{"formula": "W(110) (clean surface)", "case": "reaction C6H6N* + H2O → aniline + OH* at a full inhibitor layer of aniline (bound by aniline → C6H6N* + ½ H2; 2.0 per nm²), 1.48 nm² cell", "xc": "r²SCAN+rVV10", "remark": "this method missed its lab check on layers' densities and losses; a higher saddle may lie on the way; the saddle covers only part of the step; the top comes before the co-reactant splits", "apparent activation energy relative to the separated reactants [eV]": -0.10}
{"formula": "a-HfO₂ (6.7 OH/nm²)", "case": "reaction O-H* + HfCp(NMe2)3 → O-Hf(C5H5)(NMe2)2* + HNMe2 (HfCp(NMe2)3 = (cyclopentadienyl)tris(dimethylamido)hafnium) at a full inhibitor layer of butylamine (bound by BuNH2 + OH* → C4H10N* + H2O; 4.2 per nm²), 1.19 nm² cell", "xc": "rev-vdW-DF2//r²SCAN+rVV10", "remark": "not checked against measurements; a higher saddle may lie on the way; from a constrained structure, not a true saddle; one patch of a glass that a learned potential made; the true top may be higher", "apparent activation energy relative to the separated reactants [eV]": 2.49, "activation barrier relative to the adsorbed state [eV]": 3.25, "shift of the transition-state energy by the inhibitor, inhibited less uninhibited surface, each at its best site [eV]": 3.90}
{"formula": "clean C54-TiSi₂(001)", "case": "reaction [C6H6N]* + Ru(tmm)(CO)3 → [C6H6N]Ru(tmm)(CO)2* + CO (Ru(tmm)(CO)3 = tricarbonyl(trimethylenemethane)ruthenium) at a full inhibitor layer of aniline (bound by aniline → C6H6N* + H*; 4.5 per nm²), less one molecule per cell,, 1.57 nm² cell", "xc": "r²SCAN+rVV10", "remark": "not checked against measurements; from a constrained structure, not a true saddle; the slab has a lower form", "apparent activation energy relative to the separated reactants [eV]": 2.47, "activation barrier relative to the adsorbed state [eV]": 3.11}
{"formula": "methylated a-SiO₂ representing SiOCH, with surface densities of 2.8 nm⁻² for Si-CH₃ and 1.4 nm⁻² for OH", "case": "reaction O-[C3H9Si]* + Ru(EtCp)2 → O-Ru(EtCp)* + [C3H9Si]EtCp (Ru(EtCp)2 = bis(ethylcyclopentadienyl)ruthenium) at a full inhibitor layer of (dimethylamino)trimethylsilane (bound by SiMe3(NMe2) + H* → SiC3H9* + C2H7N; 0.7 per nm²), 1.45 nm² cell", "xc": "ωB97M-V//r²SCAN+rVV10", "remark": "not checked against measurements; a higher saddle may lie on the way; from a constrained structure, not a true saddle; one patch of a glass that a learned potential made; the slab may have a lower form", "apparent activation energy relative to the separated reactants [eV]": 3.13, "activation barrier relative to the adsorbed state [eV]": 3.96}
{"formula": "a-Si₃N₄ with 4.3 NH₂/nm² and 4.3 NH/nm²", "case": "reaction Mo(CO)6 → MoC6O6(NH2)* (in which the surface's Si-N bond parts, with what it took from the surface in brackets) at a full inhibitor layer of 1,2,4-triazole (bound by triazole + NH2* → C2H2N3* + NH3; 3.4 per nm²), less one molecule per cell,, 1.16 nm² cell", "xc": "r²SCAN+rVV10", "remark": "not checked against measurements; its edge-sharing tetrahedra may be unusually reactive; one patch of a glass that a learned potential made; the slab has a lower form", "apparent activation energy relative to the separated reactants [eV]": 1.33, "activation barrier relative to the adsorbed state [eV]": 2.05, "shift of the transition-state energy by the inhibitor, inhibited less uninhibited surface, each at its best site [eV]": 0.33, "adsorbed-product state energy with respect to the isolated reactants [eV]": -0.42}
{"formula": "Ru(0001) (clean surface)", "case": "reaction Ru(tmm)(CO)3 → Ru(tmm)(CO)3* (between the inhibitors; Ru(tmm)(CO)3 = tricarbonyl(trimethylenemethane)ruthenium) at a full inhibitor layer of 1,2,4-triazole (bound by triazole → C2H3N3*; 3.8 per nm²), less one molecule per cell,, 1.57 nm² cell", "xc": "r²SCAN+rVV10", "remark": "not checked against measurements; the inhibitors move aside, over an unknown barrier; the top may be a constrained point on the way into the layer", "apparent activation energy relative to the separated reactants [eV]": -0.69, "activation barrier relative to the adsorbed state [eV]": 0.16}
{"formula": "bare Cu(111)", "case": "reaction Hf(NMe2)4 → Hf(NMe2)3* + NMe2* (Hf(NMe2)4 = tetrakis(dimethylamido)hafnium) at a full inhibitor layer of ethanol (bound by EtOH → C2H5O* + ½ H2; 4.7 per nm²), less one molecule per cell,, 1.48 nm² cell", "xc": "r²SCAN+rVV10", "remark": "not checked against measurements; an unconfirmed saddle; the inhibitors move aside, over an unknown barrier", "apparent activation energy relative to the separated reactants [eV]": -0.14, "activation barrier relative to the adsorbed state [eV]": 0.85}
{"formula": "Al₂O₃ in non-crystalline form", "case": "reaction Al-O + NH3 → Al-NH2 + H-O of one molecule with one Al-O bond, at one 1.88 Å bond picked for a low transition state, with the attacked Al bonded to 5 O, and the leaving O to 3 Al at angles of 94° and 131° to the bond", "xc": "rev-vdW-DF2 on r²SCAN+rVV10 geometries", "remark": "barely checked against measurements; a learned potential made the glass; other bonds change too; probably about 0.2 eV too low, to judge by coupled cluster on molecules; the search is unsure in glasses with a metal; the attacked bond doesn't fully break", "E_TS (vs. free gas + empty glass) [eV]": 0.61}
{"formula": "a-TiO₂ (4.1 OH/nm²)", "case": "reaction O-H* + HfCl4 → O-HfCl3* + HCl at a full inhibitor layer of pyridine (bound by pyridine + H* → C5H6N*; 1.4 per nm²), 1.46 nm² cell", "xc": "rev-vdW-DF2//r²SCAN+rVV10", "remark": "not checked against measurements; from a constrained structure, not a true saddle; includes a rearrangement of the surface; one patch of a glass that a learned potential made; the reference layer relaxed to a lower form", "apparent activation energy relative to the separated reactants [eV]": -1.00, "activation barrier relative to the adsorbed state [eV]": 0.31, "shift of the transition-state energy by the inhibitor, inhibited less uninhibited surface, each at its best site [eV]": 0.17}
{"formula": "clean (100)-oriented TiN surface", "case": "reaction [C5H7O2]* + MoF6 → F* + [C5H7O2]MoF5* at a full inhibitor layer of acetylacetone (enol) (bound by Hacac → C5H7O2* + ½ H2; 3.4 per nm²), 1.78 nm² cell", "xc": "optB88-vdW//r²SCAN+rVV10", "remark": "not checked against measurements; from a constrained structure, not a true saddle; its electronic state is in doubt", "apparent activation energy relative to the separated reactants [eV]": 1.15}
{"formula": "Mo(110) (clean surface)", "case": "reaction Mo(NMe2)4 → Mo(NMe2)3* + NMe2* (Mo(NMe2)4 = tetrakis(dimethylamido)molybdenum) at a full inhibitor layer of acetylacetone (enol) (bound by Hacac → C5H7O2* + ½ H2; 3.3 per nm²), 1.54 nm² cell", "xc": "optB88-vdW//r²SCAN+rVV10", "remark": "not checked against measurements; from a constrained structure, not a true saddle; the inhibitors move aside, over an unknown barrier", "apparent activation energy relative to the separated reactants [eV]": 4.24, "activation barrier relative to the adsorbed state [eV]": 5.13, "shift of the transition-state energy by the inhibitor, inhibited less uninhibited surface, each at its best site [eV]": 8.07}
{"formula": "Pt(111) (clean surface)", "case": "reaction [C2H4O]H* + MoO2Cl2 → [C2H4O]MoO2Cl* + HCl at a full inhibitor layer of ethanol (bound by EtOH → C2H5O* + ½ H2; 4.2 per nm²), 1.67 nm² cell", "xc": "optB88-vdW//r²SCAN+rVV10", "remark": "not checked against measurements; an unconfirmed saddle; the reference layer relaxed to a lower form", "apparent activation energy relative to the separated reactants [eV]": -0.14, "activation barrier relative to the adsorbed state [eV]": 0.40}